{"compound": "YZrB4", "space_group": "P6/mmm", "system": "1 + 1 superlattice", "method": "r²SCAN", "theoretical density [g/cc]": 5.549, "mean nearest-neighbour (NN) spacing [Å]": 2.116, "lattice constant a [Å]": 3.219, "lattice constant c [Å]": 7.449, "average bond length from Y to its 12 closest atoms [Å]": 2.710, "average bond length from Zr to its 12 closest atoms [Å]": 2.554}
{"compound": "Ti4La4SiGeO18", "space_group": "No. 8", "method": "HSE06", "theoretical density [g/cc]": 5.352, "mean nearest-neighbour (NN) spacing [Å]": 1.875, "lattice constant a [Å]": 17.02, "lattice parameter b [Å]": 5.770, "lattice constant c [Å]": 7.692, "∠(a, c) of the conventional cell [degrees]": 111.1}
{"compound": "Sn3HgPb2S6", "space_group": "P-31m", "method": "r²SCAN", "theoretical density [g/cc]": 6.461, "mean nearest-neighbour (NN) spacing [Å]": 2.898, "lattice constant a [Å]": 6.923, "lattice constant c [Å]": 7.204, "average bond length from Hg to its 12 closest atoms [Å]": 3.396, "average bond length from Pb to its 12 closest atoms [Å]": 3.419}
{"compound": "CaLiRbSe2", "space_group": "No. 119", "method": "HSE06", "theoretical density [g/cc]": 3.083, "mean nearest-neighbour (NN) spacing [Å]": 2.993, "lattice constant a [Å]": 4.617, "lattice constant c [Å]": 14.68, "average nearest-neighbor distance at the 4-coordinate Ca site [Å]": 2.764}
{"compound": "KCsLi2S2", "space_group": "P4mm", "method": "r²SCAN", "theoretical density [g/cc]": 2.829, "mean nearest-neighbour (NN) spacing [Å]": 2.779, "lattice constant a [Å]": 4.360, "lattice constant c [Å]": 7.721, "average nearest-neighbor distance at the 14-coordinate Cs site [Å]": 3.707}
{"compound": "CaMg3", "space_group": "No. 221", "method": "r²SCAN", "theoretical density [g/cc]": 1.736, "mean nearest-neighbour (NN) spacing [Å]": 3.368, "lattice constant a [Å]": 4.763, "average nearest-neighbor distance at the 12-coordinate Ca site [Å]": 3.368}
{"compound": "KSeO4", "space_group": "No. 2", "method": "r²SCAN", "theoretical density [g/cc]": 2.944, "mean nearest-neighbour (NN) spacing [Å]": 1.771, "lattice constant a [Å]": 5.254, "lattice parameter b [Å]": 5.983, "lattice constant c [Å]": 7.103, "average bond length from Se to its 3 closest atoms [Å]": 1.616}
{"compound": "ordered AlP0.4As0.6", "space_group": "No. 5", "method": "r²SCAN", "theoretical density [g/cc]": 3.196, "mean nearest-neighbour (NN) spacing [Å]": 2.401, "lattice constant a [Å]": 12.51, "lattice parameter b [Å]": 5.597, "lattice constant c [Å]": 8.847, "∠(a, c) of the conventional cell [degrees]": 135.0}
{"compound": "Ni2Y2GeSi", "space_group": "No. 187", "method": "PBEsol", "theoretical density [g/cc]": 6.258, "mean nearest-neighbour (NN) spacing [Å]": 2.562, "lattice constant a [Å]": 4.088, "lattice constant c [Å]": 7.261, "average nearest-neighbor distance at the 12-coordinate Y site [Å]": 2.977}
{"compound": "AlIn2N2Sb", "space_group": "No. 156", "method": "r²SCAN", "theoretical density [g/cc]": 5.984, "mean nearest-neighbour (NN) spacing [Å]": 2.174, "lattice constant a [Å]": 3.276, "lattice constant c [Å]": 12.13, "average nearest-neighbor distance at the 4-coordinate N site [Å]": 2.070}
{"compound": "Ba2SrCaS4", "space_group": "P2/m", "method": "r²SCAN", "theoretical density [g/cc]": 3.783, "mean nearest-neighbour (NN) spacing [Å]": 3.022, "lattice constant a [Å]": 7.520, "lattice parameter b [Å]": 4.344, "lattice constant c [Å]": 7.557, "∠(a, c) of the conventional cell [degrees]": 109.4}
{"compound": "MnTi3Ba2As4O2", "space_group": "No. 69", "method": "PBEsol", "theoretical density [g/cc]": 5.893, "mean nearest-neighbour (NN) spacing [Å]": 2.432, "lattice constant a [Å]": 7.967, "lattice parameter b [Å]": 7.985, "lattice constant c [Å]": 14.26, "average bond length from Ti to its 2 closest atoms [Å]": 1.999}
{"compound": "Y6As2PSb3", "space_group": "No. 12", "method": "PBEsol", "theoretical density [g/cc]": 5.804, "mean nearest-neighbour (NN) spacing [Å]": 2.898, "lattice constant a [Å]": 7.193, "lattice parameter b [Å]": 12.45, "lattice constant c [Å]": 7.300, "∠(a, c) of the conventional cell [degrees]": 109.2}
{"compound": "W2N", "space_group": "No. 59", "experimental value": "W2N (cubic, Fm-3m): density = 17.8 g/cm³ (298 K)", "method": "r²SCAN", "theoretical density [g/cc]": 17.50, "mean nearest-neighbour (NN) spacing [Å]": 2.134, "lattice constant a [Å]": 2.876, "lattice parameter b [Å]": 4.184, "lattice constant c [Å]": 6.019, "average bond length from W to its 2 closest atoms [Å]": 2.142}
{"compound": "In5AlNi2Rh4", "space_group": "No. 139", "method": "r²SCAN", "theoretical density [g/cc]": 10.08, "mean nearest-neighbour (NN) spacing [Å]": 2.689, "lattice constant a [Å]": 4.380, "lattice constant c [Å]": 19.41, "average nearest-neighbor distance at the 14-coordinate Rh site [Å]": 2.905}
{"compound": "Sn2Ca4SeO7", "space_group": "No. 6", "method": "r²SCAN", "theoretical density [g/cc]": 4.793, "mean nearest-neighbour (NN) spacing [Å]": 2.200, "lattice constant a [Å]": 5.982, "lattice parameter b [Å]": 3.367, "lattice constant c [Å]": 10.12, "∠(a, c) of the conventional cell [degrees]": 91.13}
{"compound": "AgSbF6", "space_group": "No. 148", "system": "under 12 GPa pressure", "experimental value": "AgSbF6 (KSbF6 type, cubic, Ia-3) at ambient pressure: density = 4.75 g/cm³ (pycnometry)", "method": "PBEsol", "theoretical density [g/cc]": 5.900, "mean nearest-neighbour (NN) spacing [Å]": 1.944, "minimum first-shell distance around F [Å]": 1.890, "maximum distance from F to its first-shell neighbors [Å]": 1.890}
{"compound": "Ti2SO2", "space_group": "C2", "method": "PBEsol", "theoretical density [g/cc]": 4.244, "mean nearest-neighbour (NN) spacing [Å]": 2.039, "lattice constant a [Å]": 5.245, "lattice parameter b [Å]": 9.464, "lattice constant c [Å]": 5.238, "∠(a, c) of the conventional cell [degrees]": 105.9}
{"compound": "HfVS3Se", "space_group": "No. 156", "method": "rVV10", "theoretical density [g/cc]": 5.264, "mean nearest-neighbour (NN) spacing [Å]": 2.504, "lattice constant a [Å]": 3.542, "lattice constant c [Å]": 11.74, "average nearest-neighbor distance at the 6-coordinate Hf site [Å]": 2.543}
{"compound": "Pt2Ru", "space_group": "No. 164", "method": "r²SCAN", "theoretical density [g/cc]": 18.45, "mean nearest-neighbour (NN) spacing [Å]": 2.700, "lattice constant a [Å]": 2.752, "lattice constant c [Å]": 6.740, "average nearest-neighbor distance at the 12-coordinate Ru site [Å]": 2.726}
{"compound": "YSeCl", "space_group": "No. 216", "method": "HSE06", "theoretical density [g/cc]": 4.418, "mean nearest-neighbour (NN) spacing [Å]": 2.917, "lattice constant a [Å]": 6.736, "average nearest-neighbor distance at the 8-coordinate Y site [Å]": 2.917}
{"compound": "Pb2HfO6", "space_group": "No. 162", "method": "r²SCAN", "theoretical density [g/cc]": 9.633, "mean nearest-neighbour (NN) spacing [Å]": 2.123, "lattice constant a [Å]": 5.476, "lattice constant c [Å]": 4.573, "average nearest-neighbor distance at the 6-coordinate Pb site [Å]": 2.178}
{"compound": "GaZr", "space_group": "No. 123", "method": "r²SCAN", "theoretical density [g/cc]": 7.154, "mean nearest-neighbour (NN) spacing [Å]": 2.948, "lattice constant a [Å]": 3.046, "lattice constant c [Å]": 4.026, "average nearest-neighbor distance at the 12-coordinate Ga site [Å]": 2.981}
{"compound": "Cu3In4", "space_group": "R-3m", "method": "r²SCAN", "theoretical density [g/cc]": 8.315, "mean nearest-neighbour (NN) spacing [Å]": 2.722, "lattice constant a [Å]": 4.516, "lattice constant c [Å]": 22.05, "average first-shell bond length around the Cu site [Å]": 2.911}